First-principles data

r²SCAN run on (100)-oriented CaMg2Cu4 surface (space group I4/mmm), film thickness 6.6 Å (remark: doubtful) finished: D(E) averaged from about 0.2 eV below to about 0.2 eV above EF = 0.479 states/eV per atom
GGA-PBEsol run on ZrCu2Ga (space group Fm-3m) finished: D(E) averaged from about 0.2 eV below to about 0.2 eV above EF = 0.294 states/eV per atom, average Fermi velocity = 7.504 10⁵ m/s, modulus of rigidity (Hill average) = 41.12 GPa, modulus of elasticity (Hill average) = 112.7 GPa, elastic stiffness coefficient c11 = 177.1 GPa, elastic stiffness coefficient c12 = 127.9 GPa
LDA run on (110)-oriented MgRuGa surface (space group I4mm), film thickness 13.5 Å finished: D(E) averaged from about 0.2 eV below to about 0.2 eV above EF = 0.611 states/eV per atom
HSE12 run on Sc3PtGa2Al3 (space group P-62m), (10-10) surface, 17.3 Å film finished: D(E) averaged from about 0.2 eV below to about 0.2 eV above EF = 0.285 states/eV per atom
HSE run on SrCo2GeN (space group Cmcm), (100) surface, 7.8 Å film finished: D(E) averaged from about 0.2 eV below to about 0.2 eV above EF = 0.391 states/eV per atom
GGA-PBEsol run on Ag3Al5 (space group P4/mmm), (110) surface, 8.1 Å film (remark: doubtful) finished: D(E) averaged from about 0.2 eV below to about 0.2 eV above EF = 0.449 states/eV per atom
r²SCAN+SOC run on SrZnGa2 (space group Cmcm), (001) surface, 10.1 Å film finished: D(E) averaged from about 0.2 eV below to about 0.2 eV above EF = 0.640 states/eV per atom
HSE run on Mg5Rh4Pt (space group P4/mmm), (110) surface, 4.4 Å film finished: D(E) averaged from about 0.2 eV below to about 0.2 eV above EF = 0.602 states/eV per atom
GGA-PBEsol run on TaFe (space group Pm-3m), (110) surface, 4.3 Å film finished: D(E) averaged from about 0.2 eV below to about 0.2 eV above EF = 0.884 states/eV per atom, maximum local spin moment = 0.000 μ_B
BEEF-vdW run on NbCuAl (space group I4mm) finished: D(E) averaged from about 0.2 eV below to about 0.2 eV above EF = 0.434 states/eV per atom, average Fermi velocity = 4.708 10⁵ m/s
rev-vdW-DF2 run on NbW4Mo2 (space group Fmm2), (010) surface, 8.9 Å film finished: D(E) averaged from about 0.2 eV below to about 0.2 eV above EF = 0.785 states/eV per atom
LDA run on Zr3Zn4In2 (space group C2/m) finished: D(E) averaged from about 0.2 eV below to about 0.2 eV above EF = 0.465 states/eV per atom
OFR2 run on ZrCuSn (space group Pnma), (010) surface, 8.6 Å film finished: D(E) averaged from about 0.2 eV below to about 0.2 eV above EF = 0.659 states/eV per atom
LDA run on CuP4, (010) film, about 7 Å thick, with As for the outermost P finished: D(E) averaged from about 0.2 eV below to about 0.2 eV above EF = 0.377 states/eV per atom
GGA-PBEsol run on CaIr2B2, (010) film, about 9 Å thick, with Gd for the outermost Ca finished: D(E) averaged from about 0.2 eV below to about 0.2 eV above EF = 0.425 states/eV per atom, spin polarization ratio near the Fermi energy = -19.89 %, maximum local spin moment = 6.920 μ_B
GGA-PBEsol run on lanthanum cobalt oxyphosphide (LaCoPO) (space group P4/nmm), (100) slab, film thickness 5.8 Å finished: D(E) averaged from about 0.2 eV below to about 0.2 eV above EF = 0.330 states/eV per atom, maximum local spin moment = 0.000 μ_B
HSE06+D3(BJ) run on Ta2TiPt2Se10 (space group Cm), 2D sheet, number of layers: 1 finished: D(E) averaged from about 0.2 eV below to about 0.2 eV above EF = 0.177 states/eV per atom
v2-sregTM run on Ti2W3, (0001) film, about 9 Å thick ({111} on the underlying cubic axes), with Ta for the outermost Ti finished: D(E) averaged from about 0.2 eV below to about 0.2 eV above EF = 0.768 states/eV per atom
GGA-PBEsol run on (010)-oriented Ti3VC2N2 surface (space group Cm), film thickness 7.4 Å finished: D(E) averaged from about 0.2 eV below to about 0.2 eV above EF = 0.455 states/eV per atom
LDA run on (010)-oriented PdNiTe surface (space group Pnma), film thickness 9.4 Å finished: D(E) averaged from about 0.2 eV below to about 0.2 eV above EF = 0.620 states/eV per atom
HISS run on Ir5CoAl4 (space group P4/mmm) finished: D(E) averaged from about 0.2 eV below to about 0.2 eV above EF = 0.093 states/eV per atom, spin polarization ratio near the Fermi energy = 23.20 %, maximum local spin moment = 2.424 μ_B
MS-B86bl run on TaGe (space group P213) finished: D(E) averaged from about 0.2 eV below to about 0.2 eV above EF = 0.351 states/eV per atom
BEEF-vdW run on (010)-oriented Pt5Cu surface (space group Cmmm), film thickness 17.4 Å finished: D(E) averaged from about 0.2 eV below to about 0.2 eV above EF = 1.180 states/eV per atom
GGA-PBEsol run on (100)-oriented Ca4Pd2N surface (space group I4/mmm), film thickness 9.3 Å (remark: doubtful: the k-mesh, or the interpolation on it, may be too coarse) finished: D(E) averaged from about 0.2 eV below to about 0.2 eV above EF = 0.374 states/eV per atom
HSE run on (110)-oriented Pt2Pd4In surface (space group C2/m), film thickness 10.7 Å finished: D(E) averaged from about 0.2 eV below to about 0.2 eV above EF = 0.630 states/eV per atom
HSE12s+SOC run on CoNiInSb (space group P21) finished: D(E) averaged from about 0.2 eV below to about 0.2 eV above EF = 0.373 states/eV per atom
HSE run on (110)-oriented Au3Sn2Sb surface (space group C2/c), film thickness 13.1 Å (remark: doubtful) finished: D(E) averaged from about 0.2 eV below to about 0.2 eV above EF = 0.376 states/eV per atom
r²SCAN run on Sc5Sb4S (space group I4/mmm) finished: D(E) averaged from about 0.2 eV below to about 0.2 eV above EF = 0.263 states/eV per atom
HSE run on BaMnIrAs2 (space group I-4m2) (remark: not the ground state) finished: D(E) averaged from about 0.2 eV below to about 0.2 eV above EF = 0.431 states/eV per atom, spin polarization ratio near the Fermi energy = 16.61 %, maximum local spin moment = 4.018 μ_B
HSE run on (001)-oriented Cr3Rh4 surface (space group C2/m), film thickness 11.6 Å finished: D(E) averaged from about 0.2 eV below to about 0.2 eV above EF = 0.841 states/eV per atom
r²SCAN run on (100)-oriented Hf4RhPd surface (space group Cmmm), film thickness 9.2 Å finished: D(E) averaged from about 0.2 eV below to about 0.2 eV above EF = 0.711 states/eV per atom
HSE run on TaMo3 (space group P4/nmm) finished: D(E) averaged from about 0.2 eV below to about 0.2 eV above EF = 0.296 states/eV per atom